Simulation summary

When CdInSbS in #160 is calculated with r2SCAN+rVV10 (remark: without scattering by electrons), the aa component of the lattice thermal conductivity tensor at 300 K (BTE with r2SCAN force constants) is 7.14 W/m-K, the lattice contribution to the thermal conductivity along b at 300 K (Boltzmann transport, r2SCAN meta-GGA) is 7.14 W/m-K, the r2SCAN BTE lattice thermal conductivity along c at 300 K is 6.39 W/m-K, the κL (avg., isotopically pure, 300 K, r2SCAN-BTE) is 6.95 W/m-K and the r2SCAN-BTE phonon thermal conductivity at 300 K, maximised over all directions is 7.14 W/m-K.
When Ca3CdO4 in #65 is calculated with HSE06, the calculated lowest direct bandgap is 4.55 eV.
We ran r²SCAN on Tl2PtF6 in P-3m1 and found that its E_form is -1.86 eV/atom.
We ran r2SCAN+rVV10 on ordered AlAs0.875P0.125 in #216 and found that its calculated band gap is 1.68 eV.
We ran r²SCAN on CrTiN2 in #166 and found that its E_form is -1.37 eV/atom.
When ZnSb2O4 in P42/mbc is calculated with HSEsol, the total magnetic moment per atom is 0.00 μB per atom.
We ran HSE06 on Cu2MoO5 in #12 and found that its HSE06 maximum zone-center phonon frequency without the non-analytical term correction is 982 1/cm, its dS/dΩ of the strongest Raman line with ω > 50 cm⁻¹ (HSE06) is 457.8 10⁻⁹ per cm and steradian, its total Raman dS/dΩ (HSE06, non-LO modes with ω > 50 cm⁻¹) is 1246.7 10⁻⁹ per cm and steradian, its area of the most intense Raman band as a percentage of the total spectral area (HSE06) is 37 % and its HSE06 Raman shift of the most intense line is 975 1/cm.
When SrV2O5 in #59 is calculated with Boltzmann equation in r2SCAN+U (remark: without scattering by spins), the ratio of maximum to minimum directional lattice thermal conductivity at 300 K from the Boltzmann transport equation with r2SCAN+U is 2.19, the lowest directional κL at 300 K (r2SCAN+U, phonon BTE) is 4.57 W/m-K and the r2SCAN+U direction-averaged lattice thermal conductivity κL at 300 K is 7.20 W/m-K.